Within r2SCAN ΔSCF on HSE06 geometries, a Hf atom (bonded to 5 O at 1.93 to 2.28 Å; 2.0 Å from the defect's centre; 1.2 Å into the monoclinic HfO2 from the interface) at an O vacancy (charge 0; 2.5 Å into the monoclinic HfO2 from the interface) in a stack of HfO2 (monoclinic, (001) orientation) on SiO2 (amorphous) (remark: atoms' shifts narrowly missed their lab check; one small model of the interface; the frozen core made Hf's shifts 21% too large in test molecules) is found to have a Hf 4f binding energy shift with respect to the average peak position within the monoclinic HfO2 without the defect of -0.76 eV.